First-principles data

ordered CuIn0.5Al0.5Se2 in I-42m, thallium atom occupying an indium lattice site, 1 out of 4 | HSE06 | theoretical widest gap near the Fermi level 0.812 eV | theoretical gap between filled and empty levels 0.812 eV